Computed values

Si–N bond cleavage by aqueous OH⁻ in the silicon nitride cluster model Si(NH2)2F-NHSiH3, 1 further explicit water, etchant at 1 mol/L, associative path / ωB97M-V/SMD//B3LYP-D4 (remark: this method missed its lab check; with so few waters the separated reactants lie too high, so the etchant seems too reactive) / ΔG(separated reactants → reactant complex) at 25 °C 18.8 kJ/mol / G(TS1) − G(separated reactants) for Si–O formation at 25 °C 38.7 kJ/mol / ΔG for forming the first intermediate, an adduct, from the separate reactants at 25 °C -24.9 kJ/mol / Gibbs free energy of the second intermediate (adduct) relative to the separated reactants at 25 °C 17.4 kJ/mol / relative free energy of the product complex (PC) at 25 °C, with the sum of the isolated reactants set to zero -37.9 kJ/mol
the aqueous cleavage of the Si-Si bond of Si(SiH3)(OH)2-SiH3 (a cluster model of silicon) by HO2⁻ (keeping its O-O bond), 3 further explicit waters, etchant at 1 mol/L, associative path / r²SCAN-D4/SMD//B3LYP-D4 (remark: this method missed its lab check) / ΔG(separated reactants → reactant complex) at 25 °C -22.0 kJ/mol / G(TS1) − G(separated reactants) for Si–O formation at 25 °C 11.1 kJ/mol / Gibbs free energy of the intermediate (adduct) relative to the separated reactants at 25 °C -12.9 kJ/mol / G(TS2) − G(separated reactants) for Si–Si cleavage with H transfer at 25 °C 15.5 kJ/mol / relative free energy of the product complex (PC) at 25 °C, with the sum of the isolated reactants set to zero -108.2 kJ/mol